Computed values

Calculations on CuGeSiP3 in Cm with DFT-r2SCAN yield a nearest neighbours (Si–P) of 2.21 Å, a nearest neighbours (Cu–P) of 2.26 Å and a nearest neighbours (Ge–P) of 2.30 Å.
Calculations on Ba2FeInO5 in Imma with r2SCAN+U yield a nearest neighbours (Fe–O) of 1.85 Å, a nearest neighbours (In–O) of 2.14 Å and a nearest neighbours (Ba–O) of 2.63 Å.